## trigonal NiAgCu4(11-20) surface (P-3m1, No. 164), 7.8 Å thick film
HISS results
density of states within about 0.2 eV of the Fermi energy: 0.280 states/eV per atom
spin polarization near the Fermi level: 0.13 %
maximum atom-resolved spin moment: 0.994 μ_B

## triclinic HgGa2Se3Te (P1, No. 1), neutral point defect V(Te), 35-site supercell
hybrid DFT (HSE06) results
mean outward relaxation of the nearest neighbours around the defect: -0.346 angstrom
largest displacement of a host atom: 1.466 angstrom

## monoclinic Ba6PtS5(010) surface (C2/m, No. 12), 13.4 Å thick film
rev-vdW-DF2 results
E_vac − E_CBM: 2.36 eV

## hexagonal Sc3Ir2In3(10-10) surface (P-62m, No. 189), 12.8 Å thick film
r2SCAN+D3(BJ)-ATM+SOC results
theoretical band-gap energy: 0.00 eV